## the reactant complex of the gas-phase reaction Mo(cyclo[CH2CHCHCHCHCHCH])(CO)2 + Si(OH)2(OSiH3)2 → MoH(cyclo[CH2CHCHCHCHCHCH])(OSi(OH)(OSiH3)2)(CO)2, singlet; second reactant: a molecular model of a geminal silanol; surface modeled: silica
PBE0-D3(BJ)//ωB97X-D3(BJ) results
remark: not checked against measurements
enthalpy at 298 K relative to the separated reactants: -124.2 kJ/mol

## amorphous Ta2O5 with 4.7 OH per nm², reaction aniline → NHPh* + H* (by N-H scission), 1.27 nm² cell, gas at 10 Pa
transition-state theory on HSE06-D3(BJ)//r2SCAN+rVV10 results
remark: r2SCAN+rVV10 missed its lab check on sticking probabilities; one patch of a glass that a learned potential made; the slab has a lower form; with estimated vibrations
log10 of the rate constant of the reaction from the adsorbed state in s⁻¹ (250 °C): -0.4